We ran r2SCAN on Sn substituting for Au at the Σ9 (221)[1-10] symmetric tilt grain boundary in fcc Au (one Sn atom per 0.51 nm² of boundary, pulled along its normal at 0 K with the lateral lattice held, 76-site bicrystal 5.8 Å across at its narrowest with boundaries 13 Å apart, strain counted from the clean bicrystal's length, tension positive) and found that its normal stress (at 0% strain) is -0.9 GPa, its normal stress (at 3% strain) is 3.4 GPa, its normal stress (at 6% strain) is 6.3 GPa, its normal stress (at 9% strain) is 7.8 GPa, its normal stress (at 10.5% strain) is 8.1 GPa and its normal stress (at 12% strain) is 7.4 GPa. When Ni substituting for Cu at the Σ5 (210)[001] symmetric tilt grain boundary in fcc Cu (one Ni atom per 0.14 nm² of boundary, pulled along its normal at 0 K with the lateral lattice held, 30-site bicrystal 3.6 Å across at its narrowest with boundaries 12 Å apart, strain counted from the clean bicrystal's length, tension positive) is calculated with r2SCAN (remark: the boundary hardly binds this guest, so it's unlikely to reach this coverage; not fully relaxed), the normal stress (at 17.25% strain) is 13.1 GPa and the normal stress (at 18% strain) is 12.8 GPa. When the Σ7 (321)[-111] symmetric tilt grain boundary in bcc W (pulled along its normal at 0 K with the lateral lattice held, 60-site bicrystal 5.5 Å across at its narrowest with boundaries 13 Å apart, 450 eV cutoff, strain counted from the clean bicrystal's length, tension positive) is calculated with PBEsol (remark: not fully relaxed), the normal stress (at 15% strain) is 16.5 GPa and the normal stress (at 18% strain) is 18.3 GPa. We ran PBEsol on Zr substituting for Ni at the Σ5 (310)[001] symmetric tilt grain boundary in CsCl-type NiAl (one Zr atom per 0.52 nm² of boundary, pulled along its normal at 0 K with the lateral lattice held, 112-site bicrystal 5.7 Å across at its narrowest with boundaries 13 Å apart, strain counted from the clean bicrystal's length, tension positive) and found that its normal stress (at 15.75% strain) is 18.6 GPa, its normal stress (at 16.5% strain) is 14.3 GPa, its normal stress (at 21% strain) is 13.4 GPa and its normal stress (at 24% strain) is 14.1 GPa. We ran r2SCAN on the (10-13)[1-210] symmetric tilt boundary in hexagonal close-packed Ru (pulled along its normal at 0 K with the lateral lattice held, 44-site bicrystal 2.7 Å across at its narrowest with boundaries 13 Å apart, 450 eV cutoff, strain counted from the clean bicrystal's length, tension positive) (remark: not fully relaxed) and found that its normal stress (at 12% strain) is 22.5 GPa. When a perfect crystal of fluorite NiSi2 (pulled normal to (113) at 0 K with the lateral lattice held and no shear, in its smallest cell, which allows no slip, tension positive) is calculated with r2SCAN, the normal stress (at 0% strain) is 0.0 GPa, the normal stress (at 3% strain) is 6.4 GPa, the normal stress (at 6% strain) is 11.7 GPa, the normal stress (at 9% strain) is 16.0 GPa, the normal stress (at 12% strain) is 19.3 GPa and the normal stress (at 15% strain) is 22.0 GPa. When the undoped Σ9 (221)[1-10] symmetric-tilt GB of fcc Al (pulled along its normal at 0 K with the lateral lattice held, 80-site bicrystal 5.6 Å across at its narrowest with boundaries 14 Å apart, 450 eV cutoff, strain counted from the clean bicrystal's length, tension positive) is calculated with RPBE, the normal stress (at 18% strain) is 7.7 GPa, the normal stress (at 18.75% strain) is 7.9 GPa and the normal stress (at 19.5% strain) is 6.6 GPa.